Calculated properties

Formula	Space group	Case	Method	Remark	Seebeck coefficient at 600 K (doping 1e+18 per cm³) [μV/K]	Seebeck coefficient at 600 K (doping 1e+19 per cm³) [μV/K]	Seebeck coefficient at 600 K (doping 1e+20 per cm³) [μV/K]	Seebeck coefficient at 600 K (doping 1e+21 per cm³) [μV/K]
AISe	R-3m, no. 166	free holes	r2SCAN+SOC	The undoped crystal's own electrons and holes change the coefficient by 10 μV/K or more up to 10²¹ per cm³ at 300 K, up to 10²¹ at 600 K and up to 10²¹ at 900 K, and the second set's often at heavier doping and lower temperature too. Those values hang on the overlap, and on giving electrons and holes the same relaxation time. r2SCAN can close a real gap. HSE06 gives these bands a gap of 0.15 eV	38	40	56	115
NaBC6H3F5	P2_1, no. 4	free holes	HSE06+SOC	-	788	590	392	194
RbSnIO6	P6_322, no. 182	electron transport	HSE06+SOC	-	-515	-319	-141	-41
Sc2GeSe4	Fd-3m	electrons	r2SCAN+SOC	The undoped crystal's own electrons and holes change the coefficient by 10 μV/K or more up to 10¹⁸ per cm³ at 600 K and up to 10¹⁹ at 900 K, and the second set's often at heavier doping and lower temperature too. Those values, of which some even have their sign reversed, hang on the gap, and on giving electrons and holes the same relaxation time. r2SCAN usually makes a gap too narrow. HSE06 gives these bands a gap of 1.19 eV	-684	-518	-324	-145